Computed values

HSE06 predicts that WNiGe (space group Pnma) has a formation energy of -0.04 eV per atom. r²SCAN predicts that Y4BSeS2 (space group Cmmm) has a formation energy of -1.87 eV per atom. PBEsol gives GeO2 (space group Cc) a formation energy of -1.66 eV per atom. As measured, GeO2 (phase not stated) has a formation enthalpy of -538 kJ/mol, or -1.86 eV/atom (298 K). LDA gives MnPt2Al4 (space group R-3m) (remark: doubtful: it includes the strain energy of another functional's geometry) a formation energy of -0.79 eV per atom.